compound	case	method	remark	result
Si_Hf with added H near the a-HfO₂/a-InGaZnO₄ interface	2.6 Å into the amorphous HfO2 from interface 1	HSE06	one site in one model; includes a wider rearrangement of the stack; involves a charge at which the stack's own anions bond to each other; its depth differs with its charge; this method missed its lab check	E(+3/+1) − E_V, with E_V of amorphous InGaZnO₄ 1.58 eV
O vacancy with 2 N replacing 2 neighboring O near the a-SiO₂/a-InGaZnO₄ interface (model 2)	6.6 Å into the amorphous InGaZnO4 from interface 1	HISS	one site in one model; the glass itself may hold the carrier; involves a charge at which two N have bonded as N2 or its anion; the defect moves or rebonds away from this site; includes a wider rearrangement of the stack; an unsure charge correction; the same calculation in HSE06 missed its lab check	E(+6/+2) − E_V, with E_V of amorphous InGaZnO₄ 3.06 eV